DFT results

With r2SCAN, we obtain for a Ga atom (bonded to 4 O; 3.05 Å from the defect) at an O vacancy holding one H (charge -1; as H on metal; the missing O was bonded to 1 Ga and 2 Zn; nearest metals Ga at 1.8 Å, Zn at 2.1 Å, Zn at 2.6 Å, In at 2.9 Å and Ga at 3.1 Å) in amorphous InGaZnO4 of low density (5.53 g/cm³) (remark: not checked against measurements; a learned potential made the glass; the structure isn't a minimum in HSE06; it may ionize in a larger cell; metals trap two of the electrons, and in HSE06 such forms are almost never as stable as charge +1; includes a lasting rearrangement of the glass; without the cell's charged background, about 0.2 eV higher per unit of positive charge; with the core hole its sign may differ) an initial-state Ga 1s core-level binding energy shift relative to the Ga average in the defect-free film of -0.16 eV and an initial-state chemical shift of the Ga 1s XPS binding energy from the same atom's defect-free value of -0.03 eV.